formula & space group & functional & result \\
\hline
NiCoGeSi3 & R3m, no. 160 & SevenNet-l3i5 (machine-learned potential) & c44 29.17 GPa; isotropic Poisson ratio (VRH) 0.406; polycrystalline P-wave velocity 6.009 km s⁻¹; transverse acoustic velocity vT in polycrystalline form 2.385 km s⁻¹; Debye temperature ΘD from the average sound velocity 337.8 K \\
AlZnCuAu & P4mm, no. 99 & PET-OMat-S (machine-learned potential) & c44 56.87 GPa; isotropic Poisson ratio (VRH) 0.407 \\
In3Mg & Pm-3m, no. 221 & r²SCAN & c44 9.48 GPa; isotropic Poisson ratio (VRH) 0.403; polycrystalline P-wave velocity 3.031 km s⁻¹; transverse acoustic velocity vT in polycrystalline form 1.221 km s⁻¹; Debye temperature ΘD from the average sound velocity 142.3 K \\
BiLiKCs & R3m, no. 160 & PET-OMat-S (machine-learned potential) & c44 2.67 GPa; isotropic Poisson ratio (VRH) 0.222; polycrystalline P-wave velocity 1.922 km s⁻¹; transverse acoustic velocity vT in polycrystalline form 1.148 km s⁻¹; Debye temperature ΘD from the average sound velocity 105.8 K \\
nickel cyanamide & R-3m, no. 166 & PET-OMat-S (machine-learned potential) & c44 29.87 GPa; maximum phonon frequency at Γ (simulation cell) 2018 cm⁻¹; isotropic Poisson ratio (VRH) 0.343; polycrystalline P-wave velocity 7.099 km s⁻¹; transverse acoustic velocity vT in polycrystalline form 3.469 km s⁻¹; Debye temperature ΘD from the average sound velocity 541.2 K \\
InCoBa2 & R3m, no. 160 & GGA-PBEsol & c44 2.93 GPa \\
Mg4PtCuGe2 & P-6m2 & PET-OMat-S (machine-learned potential) & c44 33.92 GPa; isotropic Poisson ratio (VRH) 0.298; polycrystalline P-wave velocity 4.499 km s⁻¹; transverse acoustic velocity vT in polycrystalline form 2.413 km s⁻¹; Debye temperature ΘD from the average sound velocity 306.5 K \\
Zn2Zr3Sc2 & R3m, no. 160 & GGA-PBEsol & c44 34.16 GPa; isotropic Poisson ratio (VRH) 0.298; polycrystalline P-wave velocity 4.947 km s⁻¹; transverse acoustic velocity vT in polycrystalline form 2.655 km s⁻¹; Debye temperature ΘD from the average sound velocity 325.1 K \\
TaSi2C3 & I-4m2, no. 119 & SevenNet-l3i5 (machine-learned potential) & c44 1.59 GPa; isotropic Poisson ratio (VRH) 0.428; polycrystalline P-wave velocity 5.611 km s⁻¹; transverse acoustic velocity vT in polycrystalline form 1.985 km s⁻¹; Debye temperature ΘD from the average sound velocity 296.8 K \\
ordered BeS0.5Te0.5 & I-42d, no. 122 & PET-OMat-S (machine-learned potential) & c44 63.34 GPa; isotropic Poisson ratio (VRH) 0.212; polycrystalline P-wave velocity 5.779 km s⁻¹; transverse acoustic velocity vT in polycrystalline form 3.494 km s⁻¹; Debye temperature ΘD from the average sound velocity 437.2 K \\
Co3VSi4 & R3, no. 146 & PET-OMat-S (machine-learned potential) & c44 92.98 GPa; isotropic Poisson ratio (VRH) 0.293; polycrystalline P-wave velocity 7.085 km s⁻¹; transverse acoustic velocity vT in polycrystalline form 3.831 km s⁻¹; Debye temperature ΘD from the average sound velocity 561.5 K \\
ordered GaAs0.2Sb0.8 & I-4m2, no. 119 & GGA-PBEsol & c44 39.92 GPa; isotropic Poisson ratio (VRH) 0.254; hardness (Vickers, empirical estimate) 4.804 GPa; polycrystalline P-wave velocity 4.177 km s⁻¹; transverse acoustic velocity vT in polycrystalline form 2.398 km s⁻¹; Debye temperature ΘD from the average sound velocity 263.3 K \\
ZnRhHf4 & P4/mmm, no. 123 & MACE-MPA-0 (machine-learned potential) & c44 68.12 GPa; isotropic Poisson ratio (VRH) 0.338; polycrystalline P-wave velocity 4.059 km s⁻¹; transverse acoustic velocity vT in polycrystalline form 2.008 km s⁻¹; Debye temperature ΘD from the average sound velocity 250.5 K \\
BeCd4S2Te3 & R3m & GGA-PBEsol & c44 13.61 GPa; isotropic Poisson ratio (VRH) 0.349; polycrystalline P-wave velocity 3.649 km s⁻¹; transverse acoustic velocity vT in polycrystalline form 1.759 km s⁻¹; Debye temperature ΘD from the average sound velocity 194.5 K \\
ScGa4AlN6 & P3m1 & PET-OMAD-S (machine-learned potential) & c44 54.40 GPa; isotropic Poisson ratio (VRH) 0.301; polycrystalline P-wave velocity 7.359 km s⁻¹; transverse acoustic velocity vT in polycrystalline form 3.925 km s⁻¹; Debye temperature ΘD from the average sound velocity 575.3 K \\
RhPdZnAl & P4mm & PET-OMat-S (machine-learned potential) & c44 86.53 GPa; isotropic Poisson ratio (VRH) 0.328; polycrystalline P-wave velocity 5.191 km s⁻¹; transverse acoustic velocity vT in polycrystalline form 2.628 km s⁻¹; Debye temperature ΘD from the average sound velocity 363.8 K \\